formula; system; method; remark; result
bare TiN(100); "reaction MoO2(acac)2 → C10H13MoO6* + H* (by C-H scission, on the surface's metal atoms; MoO2(acac)2 = bis(acetylacetonato)dioxomolybdenum), 1.78 nm² cell"; rev-vdW-DF2//r2SCAN+rVV10; "r2SCAN+rVV10 missed its lab check on barriers; crowded by its periodic images"; transition-state energy (relative to the separated reactants) -3.39 eV
amorphous SiO2 with 4.1 OH per nm²; "reaction O-H* + Ru(EtCp)2 → O-Ru(EtCp)* + EtCpH (Ru(EtCp)2 = bis(ethylcyclopentadienyl)ruthenium) at a full inhibitor layer of benzoic acid (bound by PhCOOH + OH* → C7H5O2* + H2O; 3.4 per nm²), 1.45 nm² cell, gas at 10 Pa"; transition-state theory on rev-vdW-DF2//r2SCAN+rVV10; "not checked against measurements; from a constrained structure, not a true saddle; one patch of a glass that a learned potential made; the final products' energy is unknown; the slab has a lower form; with estimated vibrations"; "log10 of the net rate per site in s⁻¹, ignoring competing reactions (150 °C) -79.1; log10 of the net rate per site in s⁻¹, ignoring competing reactions (250 °C) -64.6; log10 of the net rate per site in s⁻¹, ignoring competing reactions (350 °C) -54.8"